DFT results

InN(0001):H, reaction GaCl3(g) + H* → GaCl2* + HCl(g) (exchange with a surface group; the molecule's Cl atom bonds to the surface group's H atom, and the rest of the molecule stays on the surface) at a surface In atom, H coverage of 3/4 monolayer, surface supercell of 1.30 nm²; rev-vdW-DF2//r2SCAN+rVV10 (remark: not checked against measurements); adsorption energy prior to reaction, negative for binding: -1.49 eV; ΔE_rxn from the separated reactants to the separated products: -1.06 eV
fluorinated wz-ZnO(10-10), 11.9 F nm⁻², ligand transfer F* + SiF2Cl2 → Cl* + SiF3Cl, which hands Cl to a top Zn atom (originally bonded to 4 F and 1 O), cell area 1.34 nm²; rev-vdW-DF2//r2SCAN+rVV10 (remark: not checked against measurements; the surface is metastable, as it has a lower form); pre-reaction adsorption energy, negative for a bound state: -0.32 eV; ΔE_rxn (separated reactants → separated products): -1.03 eV; ΔE_rxn (separated reactants → adsorbed products, before desorption): -1.30 eV; energy change on desorption of the gaseous product: 0.27 eV